{"compound": "BaTiO3–BaZrO3 perovskite superlattice with (001) orientation", "system": "3 and 1 cation planes in turn, stress-free, space group Pmc21, pseudocubic axes a ≤ b, single domain at 0 K and fixed strain", "method": "r²SCAN+rVV10 with PBEsol's Born charges and ε∞", "remark": "this method missed its lab check; the cell is polar, so this may be a frozen ferroelectric's response", "lowest principal static permittivity": 23.2, "middle principal static permittivity": 32.1, "highest principal static permittivity": 85.3}
{"compound": "amorphous indium gallium zinc oxide with an atomic ratio of In:Ga:Zn = 10:1:1", "system": "O atom (bonded to 2 In and 1 Ga at 1.82 to 2.14 Å), defect-free, quenched sample 7", "method": "DFT-r2SCAN", "remark": "such values missed their lab check; a learned potential made the glass", "quadrupole coupling C_Q of ¹⁷O [MHz]": -5.11, "field-gradient asymmetry η": 0.67}
{"compound": "amorphous ternary oxide containing indium and zinc in a mole ratio of 1 to 5", "system": "Zn atom (bonded to 5 O; to 4 O without the defect; 3.92 Å from the defect) at an O vacancy (charge 0; the missing O was bonded to 4 Zn; nearest metals Zn at 1.6 Å, Zn at 1.8 Å, Zn at 1.8 Å, Zn at 2.2 Å and Zn at 2.7 Å)", "method": "DFT-r2SCAN", "remark": "not checked against measurements; a learned potential made the glass; it may ionize in a larger cell; with the core hole its sign may differ", "initial-state Zn 1s binding-energy shift (relative to its element's mean in the defect-free film) [eV]": 0.36, "initial-state Zn 1s binding-energy shift (relative to the same atom without the defect) [eV]": -0.10}
{"compound": "initially bare Ir(100), after adsorbing 10.2 Cl per nm²", "system": "reaction 1/2 Cl2(g) → Cl(surface), 1.18 nm² cell", "method": "RPBE//r²SCAN+rVV10", "remark": "r2SCAN+rVV10 missed its lab check", "mean reaction energy (from zero up to this coverage) [eV]": -1.14, "mean reaction energy (from 6.8 per nm² up to this coverage) [eV]": -0.34}